CrIrNi (P2₁/m, monoclinic) / PBEsol / lowest zone-center optical phonon frequency (negative if imaginary): 127.3 cm-1